Calculated properties

Task: estimate the TASK result for VPdS₂ in #187.
Answer: density of states within about 0.4 eV of the Fermi energy 0.584 states/eV per atom

Task: estimate the DFT (LDA) result for Ti₅MoCo₄ in #123.
Answer: density of states within about 0.4 eV of the Fermi energy 1.096 states/eV per atom

Task: estimate the DFT-PBEsol result for neutral V_O in MgLa₂MoO₆ in #148 (30-atom cell).
Answer: density of states within about 0.4 eV of the Fermi energy 0.348 states/eV per atom, DOS spin polarization near E_F 73.82 %, total spin moment per cell 6.055 Bohr magnetons and largest single-site spin moment (m_max) 1.137 Bohr magnetons

Task: estimate the DFT-r2SCAN result for Bi_Sb in Sc₆SbS₄ in #11 (1 in 4).
Answer: density of states within about 0.4 eV of the Fermi energy 0.583 states/eV per atom

Q: What does optB88-vdW give for Te_Ta (site 2 of 2) in 6R-tantalum(IV) sulfide (1 in 8)?
A: The density of states within about 0.4 eV of the Fermi energy is 0.453 states/eV per atom.

Task: estimate the DFT-PBEsol result for CoPdHf₃Si₄ in #8.
Answer: density of states within about 0.4 eV of the Fermi energy 0.471 states/eV per atom and ΔH_mix relative to Co₂Hf₃Si₄ (C2/m) and Pd₂Hf₃Si₄ (C2/m) 18.18 meV/atom

Task: estimate the DFT (LDA) result for Ti₂ZnAl₃ in #10.
Answer: density of states within about 0.4 eV of the Fermi energy 0.515 states/eV per atom

Task: estimate the DFT-r2SCAN result for I_Te (4-fold site) in Pd₃Te₄ in #12 (1 in 16).
Answer: density of states within about 0.4 eV of the Fermi energy 0.511 states/eV per atom

Task: estimate the DFT (LDA) result for Ga_B in AlB2-type zirconium diboride in #191 (1 in 16).
Answer: density of states within about 0.4 eV of the Fermi energy 0.111 states/eV per atom

Task: estimate the HISS result for Ta₉MoNb₂C₆ in #156 (far pair).
Answer: density of states within about 0.4 eV of the Fermi energy 0.255 states/eV per atom

Q: What does DFT-HSE06 give for neutral Fe_Sr in perovskite strontium ferrate(IV) (35-atom cell)?
A: The density of states within about 0.4 eV of the Fermi energy is 0.080 states/eV per atom, the DOS spin polarization near E_F is 99.92 %, the total spin moment per cell is 34 Bohr magnetons and the largest single-site spin moment (m_max) is 4.015 Bohr magnetons.

Task: estimate the DFT-HSE06 result for Cu_Ni (site 2 of 4) in RhCo₅Ni₄ in #1 (1 in 12) (remark: doubtful: the cell isn't fully relaxed).
Answer: density of states within about 0.4 eV of the Fermi energy 0.273 states/eV per atom, DOS spin polarization near E_F -23.32 %, total spin moment per cell 43.64 Bohr magnetons and largest single-site spin moment (m_max) 2.338 Bohr magnetons